PdGeS3 in C2/m by optB88-vdW -> theoretical largest eigenvalue gap in the neighborhood of the Fermi level 1.086 eV, theoretical ε(lowest unoccupied) − ε(highest occupied) 1.086 eV
scheelite-type MoCaO4, substitutional K on the Ca site (K_Ca), 1 out of 4 by r²SCAN+rVV10 -> substitution energy E_sub 6.03 eV
Bi2Sn3PdSr3(10-10) surface in P-62m, t_film = 21.2 Å by WC -> work function φ 2.49 eV
Cu4Ca3 in R-3, substitutional Fe on the Cu site (Fe_Cu) (site 1 of 3), 1 out of 16 by rMS-RPBEl -> DOS within ~0.4 eV of EF 0.434 states/eV per atom, spin polarization near the Fermi level -3.68 %, total spin moment ms of the cell 2.175 μB, largest local spin magnetic moment μ_spin 2.429 μB
Al2Ag3LiSr2Se8 in P2 by DFT (PBEsol) -> V/N 23.7 Å³/atom
Cu3Ni2Mg(0001) surface in R-3m, t_film = 6.3 Å by MACE-MPA-0 (machine-learned potential) -> surface energy σ 1.03 J m-2
BiSr2I, slab model of the (11-20) surface, roughly 10 angstroms thick, using the ordered phase's crystallographic axes by hybrid DFT (HSE06) -> conduction band minimum below the vacuum level 2.63 eV
IrRuSrSi2 in I-4m2 by DFT-LDA (remark: doubtful: it includes the strain energy of another functional's geometry) -> formation energy from the elements -0.82 eV per atom